Formula & Space group & System & Theory & Remark & Computed band-gap energy [eV] & experimental value \\
\hline
Ge6S2SeTe3 & C2/m & - & HSE & - & 0.49 & - \\
InAlPAs & No. 160 & pressurized to 3 GPa & GLLB-SC & - & 2.37 & - \\
SrRh2SiAs & I4mm & - & HSE & - & 0.00 & - \\
NaCd$_{2}$AlSe$_{4}$ (sodium cadmium aluminum selenide) & No. 82 & pressurized to 2 GPa & GW (G0W0 from r²SCAN) & - & 2.89 & - \\
AlP & I4mm & - & LDA & - & 0.00 & AlP (F-43m): band gap = 2.52 eV (0 K, indirect) \\
Li$_{2}$TlAlSe$_{4}$ (lithium thallium aluminum selenide) & No. 82 & - & vdW-DF-C09 & - & 1.45 & - \\
KNa$_{2}$CaH$_{5}$ (potassium sodium calcium hydride) & No. 71 & - & PBE0-1/3 & - & 5.19 & - \\
Pb$_{3}$CdSe$_{2}$Te$_{2}$ & No. 160 & - & B3LYP & - & 1.33 & - \\
Na$_{4}$Br$_{3}$Cl & No. 221 & - & HSE & - & 5.53 & - \\
Mg$_{2}$HgO$_{3}$ (magnesium mercury oxide) & No. 166 & - & GGA-PBEsol & - & 1.69 & - \\
Fe2P2O7 & C2/m & - & PBEsol+DMFT & - & 4.29 & - \\
CdInSbTe & No. 160 & - & r²SCANh & - & 0.89 & - \\
Ta$_{6}$Te$_{3}$S & No. 38 & uniaxially strained by -3% along [010] & HISS+SOC & - & 0.00 & - \\
CsPbSb (cesium lead antimonide) & No. 160 & - & LDA & - & 0.33 & - \\
HfPtSi (hafnium platinum silicide) & No. 216 & - & TPSS & - & 1.23 & - \\
GaAlN$_{2}$ (gallium aluminum nitride) & No. 129 & - & HSE & - & 3.39 & - \\
IrAgTe4 & P2/m & at 1 GPa & BLYP & - & 0.00 & - \\
YbCo$_{2}$Ge$_{2}$ (ytterbium cobalt germanide) & No. 139 & - & BEEF-vdW & 4f levels left out & 0.00 & - \\
InTi2C & R3m & on the lattice of MgTi2C & HSE & - & 0.00 & unstrained InTi2C (P63/mmc): band gap = 0 eV (a metal, no gap) \\
PbSi2Ge & Cm & - & HSE & - & 0.00 & - \\
tetragonal Cs₂PoBrCl₅ & I4mm & - & LDA (VWN) & - & 2.95 & - \\
ScTiAg8 & P4/m & - & WC & - & 0.00 & - \\
Ba$_{4}$Mg$_{2}$PdAuSn$_{4}$ & No. 44 & - & HSE12s & - & 0.00 & - \\
MgCd & P4/mmm & on the lattice of PdCd & HSE03+SOC & - & 0.00 & - \\
Rb$_{2}$CaF$_{4}$ (rubidium calcium fluoride) & No. 139 & - & HSE & - & 7.94 & - \\
BaPdO$_{3}$ (barium palladium oxide) & No. 12 & - & HSE & - & 3.21 & - \\
ZrSi$_{3}$C$_{4}$ & No. 38 & - & r²SCAN & - & 1.17 & - \\
Sc$_{4}$GaN$_{5}$ (scandium gallium nitride) & No. 71 & - & DD-PBE0 & - & 1.13 & - \\
Cd3PBrI2 & Pm & +0.75% uniaxial strain along [010] & DSH & - & 2.90 & - \\
MoPd$_{2}$ intermetallic & No. 139 & - & HSEsol & - & 0.00 & - \\
Sr3BiO & Pm-3m & - & HSEsol & - & 0.00 & - \\
GaAl$_{2}$P$_{2}$As & No. 44 & - & DD-RSH-CAM & - & 2.17 & - \\